Calculated properties

silicon occupying nickel sites at a Σ7 (321)/[-111] symmetrical tilt boundary in NiAl with the CsCl structure, 1.09 solute atoms/nm² / r²SCAN / nearest-neighbour Si–Ni spacing (minimum): 2.33 Å / nearest-neighbour Si–Al spacing (minimum): 2.46 Å / Bader charge q_B of the Si impurity: -1.11 e / normal expansion relative to the clean grain boundary: 0.10 Å
Si replacing Ni at a (111) twin boundary in NiSi (MnP-type), 2.63 solute atoms/nm² / r²SCAN / nearest-neighbour Si–Ni spacing (minimum): 2.26 Å / nearest-neighbour Si–Si spacing (minimum): 2.48 Å / Bader charge q_B of the Si impurity: 0.30 e / normal expansion relative to the clean grain boundary: 0.14 Å